When KGa2AsSe2 (P-4m2) is calculated with r2SCAN+rVV10 with independent particles and HSE06's gap, the independent-particle electronic dielectric constant is 6.74, the variation of the optical absorption onset with polarisation is 0.50 eV, the theoretical maximum solar cell efficiency for a film 500 nm thick is 23.7 % and the linear absorption coefficient at a wavelength of 589 nm is 1.92 per μm.

When K3NbS4 (I-43m) is calculated with r2SCAN with independent particles and HSE06's gap, the independent-particle electronic dielectric constant is 4.28, the Abbe number Vd is 9.9, the variation of the optical absorption onset with polarisation is 0.00 eV, the theoretical maximum solar cell efficiency for a film 500 nm thick is 3.2 % and the linear absorption coefficient at a wavelength of 589 nm is 0.00 per μm.

When SrSbO3 (P2_1/c) is calculated with r2SCAN with independent particles and HSE06's gap, the independent-particle electronic dielectric constant is 5.07, the variation of the optical absorption onset with polarisation is 0.02 eV, the theoretical maximum solar cell efficiency for a film 500 nm thick is 4.0 % and the linear absorption coefficient at a wavelength of 589 nm is 0.00 per μm.

When monoclinic NiP2 is calculated with r2SCAN with independent particles and r2SCAN's gap, the independent-particle electronic dielectric constant is 21.95 and the variation of the optical absorption onset with polarisation is 0.51 eV.

When Rb2NaAs (P6_3/mmc) is calculated with r2SCAN+rVV10 with independent particles and r2SCAN+rVV10's gap, the independent-particle electronic dielectric constant is 7.06 and the variation of the optical absorption onset with polarisation is 0.18 eV.

We ran r2SCAN with independent particles and HSE06's gap on B4P4N4Se3 (C2/m) and found that its independent-particle electronic dielectric constant is 4.39, its Abbe number Vd is 15.5, its variation of the optical absorption onset with polarisation is 0.28 eV, its theoretical maximum solar cell efficiency for a film 500 nm thick is 3.2 % and its linear absorption coefficient at a wavelength of 589 nm is 0.00 per μm.

When K2NaPO4 (I-4) (gap: HSE06, wavelength: 589, thickness: 500) is calculated with r2SCAN+rVV10 with independent particles and HSE06's gap, the independent-particle electronic dielectric constant is 2.36.

When β-PbO (Pbcm) (gap: HSE06, wavelength: 589, thickness: 500) is calculated with r2SCAN+rVV10 with independent particles and HSE06's gap, the independent-particle electronic dielectric constant is 6.03.

We ran an independent-particle absorption spectrum (r2SCAN, shifted to HSE06's gap) on KSbS2 (C2/c) and found that its independent-particle electronic dielectric constant is 5.59, its IPA birefringence Δn(0) in the static limit is 0.563, its independent-particle refractive index in the long-wavelength limit is 2.37, its variation of the optical absorption onset with polarisation is 0.53 eV and its calculated absorption onset relative to the band gap is 0.19 eV.

When ZnAlSbS (R3m) is calculated with r2SCAN+rVV10 with independent particles and HSE06's gap, the independent-particle electronic dielectric constant is 7.53, the variation of the optical absorption onset with polarisation is 0.94 eV, the theoretical maximum solar cell efficiency for a film 500 nm thick is 8.3 % and the linear absorption coefficient at a wavelength of 589 nm is 1.44 per μm.

We ran r2SCAN+rVV10 with independent particles and HSE06's gap on SiBr2Cl4 (P1) (gap: HSE06, wavelength: 360, thickness: 500) and found that its independent-particle electronic dielectric constant is 3.66.

When GaTeI (Pmn2_1) is calculated with r2SCAN+rVV10 with independent particles and HSE06's gap, the independent-particle electronic dielectric constant is 6.65, the variation of the optical absorption onset with polarisation is 0.36 eV, the theoretical maximum solar cell efficiency for a film 500 nm thick is 9.5 % and the linear absorption coefficient at a wavelength of 589 nm is 0.00 per μm.